Computed values

ordered Mg1.5Zn0.5Au [#123]; DFT (PBEsol); near-Fermi-level density of states (DOS, window half-width ≈ 0.2 eV) 0.275 states/eV per atom; C11 78.69 GPa; C12 83.29 GPa; C13 70.08 GPa; C33 89.91 GPa; C44 54.67 GPa
ZrAuAl [#194], +3% uniaxial strain along [11-20], other dimensions held; BEEF-vdW; near-Fermi-level density of states (DOS, window half-width ≈ 0.2 eV) 0.866 states/eV per atom; ΔE vs. the undeformed cell 10.80 meV atom⁻¹; uniaxial stress (tension positive) 6.032 GPa